formula & symmetry & theory & formation energy [eV/atom] & lab value \\
\hline
AgMgCl$_3$ & Cmcm & r2SCAN & -1.52 & - \\
Na$_4$ZnPCl$_3$ & P6$_3$/mmc & r2SCAN & -1.58 & - \\
ZrNb$_5$Ga$_2$ & P-4m2 & r2SCAN & -0.22 & - \\
Lu2Ni4SiP3 & P4mm & r2SCAN & -1.02 & - \\
BaTi$_3$S$_6$ & R-3 & LDA & -1.66 & - \\
aluminium metaborate (AlB$_3$O$_6$) & Iba2 & r²SCAN+rVV10 & -2.59 & - \\
germanium(II) fluoride (GeF$_2$) & P2$_1$2$_1$2$_1$ & r²SCAN+rVV10 & -2.20 & formation enthalpy -157.35 kcal/mol (298 K) \\
samarium orthovanadate (SmVO$_4$) & P2$_1$/c & r2SCAN & -3.23 & - \\